Calculated properties

Calculations on Sb replacing Al at the peak of the γ-surface path for a 1/6[11-2] displacement on (111) in Al (space group Fm-3m, no. 225) with r²SCAN yield a d_min(Sb–X) at the site nearest the fault plane, X = any neighboring atom of 2.885 Å, a d_NN(Sb) far from the fault of 2.906 Å and a ΔV_rel at a site remote from the fault plane of 12.0 Å3.